HSE06 run on ordinary bond between two Si atoms with extra Cl close to where SiO2 meets the (001) face of silicon (interface model 2), distance from interface 1 into the Si: 1.9 Å (remark: one site in one model; a metastable level; the defect moves or rebonds away from this site; includes a wider rearrangement of the stack; a lower state of another sort isn't counted; this method missed its lab check) finished: (+1/0) charge transition level above the Si VBM = 0.85 eV